Simulation summary

PBE+D3 gives ordered Cs₀.₇₅Rb₀.₂₅H (space group Pm-3m, #221) an εs of 12.0.

PBEsol predicts that the (0001) surface of C40 CrSi2 (space group P6222) (4.2 Å film) (remark: doubtful) has an electron work function of 4.37 eV. When CrSi2 (P6222) is measured, the work function is 3.9 eV (approximate mid-value of reported values).

PBE+D3 predicts that trigonal Se (space group P3221) has a theoretical band gap of 0.41 eV. Experiment gives it a band gap of 1.74 eV (hexagonal, 300 K, direct).

r²SCAN predicts that a (11-20)-oriented surface of NaTaN₂ (space group R-3m, #166) (4.7 Å thick film) has a mean distance to the closest neighbouring atom of 2.126 Å, a slab thickness d between the centres of the outermost atoms of 3.499 Å and a shortest interatomic distance d_min of 1.964 Å.

MACE-MPA-0 (machine-learned potential) gives ordered Li₂Se₀.₂₅S₀.₇₅ (space group Pm-3m, #221) a volume of 16.3 Å3/atom.

PET-MAD-S 1.6 (machine-learned potential) predicts that a (11-20)-oriented surface of AgAl (space group P-6m2, #187) (8.9 Å thick film) has a surface energy σ of 1.03 J m-2.

MACE-MPA-0 (machine-learned potential) predicts that the (001) surface of YInN2 (space group I41/amd) (9.4 Å film) has a surface energy σ of 0.93 J m-2.

LDA predicts that the (010) surface of Cu2GeSe3 (space group Cc) (11.8 Å film) has an electron affinity χ of 4.81 eV.

r²SCAN gives the (010) surface of Ga3AlN4 (space group Cm) (6.4 Å film) (remark: doubtful: it includes the strain energy of another functional's geometry) a surface energy σ of 2.11 J m-2.

PBE+D3(BJ) gives Sn4S5TeSe2 (space group Pm) a volume of 24.5 Å3/atom.

PBE gives a neutral Ti antisite on the Sn site in Ti₂CSn MAX phase (32-atom host supercell, chemical potentials taken from the elemental phases) a defect formation enthalpy ΔHf of 1.13 eV.

PBE gives GaB₂As₃ (space group Imm2, #44) a theoretical minimum direct energy gap of 0.771 eV.

PBE gives NiCo₂SiGe (space group P3m1, #156) a density of states within about 0.2 eV of the Fermi energy of 0.783 states/eV per atom.

PBE predicts that NbWS₂Se₂ (space group P-6m2, #187) (remark: doubtful) has a density of states within about 0.4 eV of the Fermi energy of 0.416 states/eV per atom.

LDA predicts that SnSi (space group F-43m) has a Hill shear modulus of 40.58 GPa, a Young's modulus (Voigt–Reuss–Hill average) of 100.7 GPa, a mixing energy relative to Si and Sn in the Fd-3m structure of 136.9 meV atom⁻¹, an isotropic Poisson ratio (VRH) of 0.240, a polycrystalline P-wave velocity of 5.099 km/s and an isotropic aggregate VS of 2.982 km/s.

r²SCAN gives Ti substituting for Cr in chromium(III) fluoride (space group R-3c, #167) (1 in every 8 substituted) a lattice constant a of 4.934 Å, a c-axis lattice parameter of 13.38 Å, a ⟨d⟩ from the doped site to its 6 NNs of 1.921 Å and a relative change in mean atomic volume of 2.200 %.